{"formula": "alpha-quartz SiO2", "sg": "P3221", "case": "C on Si's site next to interstitial O, charge 0, atom: O with 1 C at 1.41 Å and 1 O at 1.46 Å, part of the defect", "xc": "DFT (r2SCAN)", "QTAIM atomic charge of O in the ground state [e]": -0.61, "Bader charge difference Δq of O (defective minus pristine crystal) [e]": 1.01}